Calculated properties

LiZrPdAl (F$\bar{4}$3m, no. 216)
functional: HSE06
computed band gap: 1.09 eV

Pt5InP (P4/mmm)
functional: r2SCAN
V/N: 15.8 Å3/atom

SrLaAg2Si2 (P-3m1)
functional: SevenNet-0 (machine-learned potential)
V/N: 24.7 Å3/atom

Hf$_{3}$Zr (Pmm2, no. 25), on the lattice of Sc3Zr
functional: PBEsol
resistivity ρ at 300 K: 40.6 micro-ohm cm

B$_{7}$N$_{4}$P$_{3}$ (I$\bar{4}$m2, no. 119)
functional: mBJ
hole effective mass m$_{h}$* harmonically averaged over directions: 0.439 m_0

LaAgAl$_{6}$ (P4/mmm, no. 123)
functional: PBEsol
density of states within about 0.2 eV of the Fermi energy: 0.285 states/eV per atom

ZnAu$_{2}$GeS$_{2}$Se$_{2}$ (C2, no. 5)
functional: r2SCAN
⟨d$_{NN}$⟩ (Zn site, 4-fold coordination): 2.426 Å

Sn$_{2}$S$_{3}$Te (P$\bar{3}$m1, no. 164)
functional: rev-vdW-DF2
V/N: 26.0 Å3/atom

Sr$_{2}$RuH$_{6}$ (Fm$\bar{3}$m, no. 225)
functional: LDA
static dielectric constant: 10.4

CoNi$_{3}$Cu$_{2}$ (P2/m, no. 10)
functional: MACE-MPA-0 (machine-learned potential)
Voigt–Reuss–Hill shear modulus: 80.83 GPa
isotropic Young's modulus in the Voigt–Reuss–Hill (VRH) scheme: 209.9 GPa
Poisson's ratio (Hill): 0.299
longitudinal wave speed c$_{L}$ in a polycrystal: 5.625 km/s
polycrystalline shear wave velocity: 3.014 km/s
θ$_{D}$ from elastic constants: 447.1 K

ZrMn$_{2}$O$_{6}$ (P$\bar{3}$1m, no. 162), at 7.5 GPa
functional: HSE06
remark: not the ground state
unit-cell edge length a: 4.797 Å
lattice constant c: 4.495 Å
mass density: 5.506 g/cm3
nearest-neighbor distance averaged over all atoms: 1.886 Å
shortest bond length from Mn to its first coordination sphere: 1.861 Å
distance from manganese to the furthest atom in its first coordination sphere: 1.861 Å

NiAg$_{3}$In$_{2}$ (P2/m, no. 10)
functional: PBEsol
density of states within about 0.2 eV of the Fermi energy: 0.357 states/eV per atom
direction-averaged Drude plasma frequency: 6.576 eV
orientationally averaged ρλ figure of merit: 10.54 10⁻¹⁶ Ω m²

TiSeHI (Cm, no. 8)
functional: PET-OMAD-S+D3(BJ) (machine-learned potential)
frequency of the highest optical mode at Γ in the computed cell: 1019 cm⁻¹

CsLaHgBr$_{6}$ (P312, no. 149), at 1 GPa
functional: SevenNet-0 (machine-learned potential)
remark: without LO-TO splitting
top zone-centre optical mode: 150 cm⁻¹

Sc$_{2}$BiSe (R$\bar{3}$m, no. 166)
functional: HSE06
formation energy: -1.27 eV/atom

Hg$_{3}$S$_{2}$Se (Immm, no. 71)
functional: r2SCAN
θ$_{D}$ from elastic constants: 163.1 K